r²SCAN gives ReMoO6 (#123) (-2% uniaxial strain along [100]) a mean density of states in a window of roughly ±0.2 eV centred on EF of 0.154 states/eV per atom, a strain energy of 11.27 meV per atom and an axial stress under uniaxial loading (tensile positive) of -13.93 GPa.
MACE-MPA-0 (machine-learned potential) gives AuGaAsCl (#24) (remark: without LO-TO splitting) a highest Γ-point phonon frequency of 250 cm⁻¹.
MEAM (force field) predicts that Mn2FeNi (P4/mmm) has an atomic volume of 11.9 A^3/atom.
GGA-PBEsol predicts that Ba2HfO4 (#139) (at 4 GPa) has an atomic volume of 16.1 A^3/atom.
PBE+D3(BJ) gives In3NPAs (#156) an atomic volume of 23.3 A^3/atom.
PET-OMat-S (machine-learned potential) predicts that GaBAsSb (#160) (remark: without LO-TO splitting) has a highest Γ-point phonon frequency of 667 cm⁻¹.
LDA gives Pb2SiN2Cl2 (#12) (at 6 GPa) an atomic volume of 17.1 A^3/atom.
SevenNet-0 (machine-learned potential) predicts that CdZnSnO4 (#51) has a wavenumber of the lowest-lying optical phonon at the Brillouin zone centre (negative if imaginary) of 43.77 cm⁻¹.
r2SCAN+D3(BJ) predicts that aluminium phosphide (AlP) (#205) (on the lattice of AlAs) has a G_Hill of 52.91 GPa, a Young's modulus (Voigt–Reuss–Hill average) of 119.4 GPa, a C11 of 123.5 GPa, a C12 of 18.50 GPa and a C44 of 53.19 GPa.
GGA-PBE predicts that β-platinum(IV) oxide (#58) (-1.2% biaxial strain in the (001) plane) has an atomic volume of 10.9 A^3/atom.
PBE0@PBE gives yttrium orthoaluminate (YAlO3) (#167) a calculated minimum direct band gap of 7.817 eV.
GGA-PBEsol predicts that CdZn3S2Te2 (#35) has an atomic volume of 24.7 A^3/atom.
GGA-PBEsol gives Au2PdIn (#123) a formation energy of -0.29 eV per atom.
PBEsol+D3 gives MgCdZn2O4 (Amm2) (+2.4% biaxial strain in the (001) plane) an atomic volume of 13.4 A^3/atom.
GGA-PBEsol predicts that AgBi2S3Br (#11) (-1.2% uniaxial strain along [100]) has a CBM effective mass of 0.32 m_0.
GGA-PBE gives BaPd2P2 (#123) (at 1 GPa) a wavenumber of the lowest-lying optical phonon at the Brillouin zone centre (negative if imaginary) of 83.41 cm⁻¹.
r²SCAN predicts that ZrGe2SiO8 (#12) has a calculated minimum direct band gap of 3.183 eV.
GGA-PBEsol gives Cr2HfCN2 (#139) (remark: not the ground state) a mean density of states in a window of roughly ±0.2 eV centred on EF of 0.659 states/eV per atom, a spin polarization near the Fermi level of 60.14 % and a maximum site-projected spin moment of 2.347 μB.
GGA-PBE predicts that IrPd3Si4 (Pm) has an average of the 10 shortest interatomic distances from the Pd site of 2.683 angstrom.
GGA-PBE predicts that Fe (Fm-3m) (remark: doubtful) has a bulk modulus of 284 GPa. In experiments on Fe (bcc, Im-3m), the bulk modulus is 169.8 GPa.
LDA gives Pd3Sn (#187) (+2.4% biaxial strain in the (0001) plane) a mean density of states in a window of roughly ±0.2 eV centred on EF of 0.697 states/eV per atom, a ⟨vF⟩ of 3.874 10⁵ m/s, a strain energy of 6.108 meV per atom and an average in-plane stress (tensile positive) of 2.550 GPa.
r²SCAN gives PtCoGeSi (Pmn21) (remark: doubtful: it includes the strain energy of another functional's geometry) a formation energy of -0.41 eV per atom.
GGA-PBEsol gives Ag3Au3Pb2 (#160) an atomic volume of 19.5 A^3/atom.
rev-vdW-DF2 predicts that Mo3VS7Se (#156) has a length of lattice vector a of 3.183 angstrom, a lattice parameter c of 24.57 angstrom, a mass density of 4.946 g/cm³, a mean nearest-neighbor separation of 2.407 angstrom, a shortest center-to-vertex distance in the Se coordination polyhedron of 2.526 angstrom and a largest Se–ligand distance in the first coordination shell of 2.526 angstrom.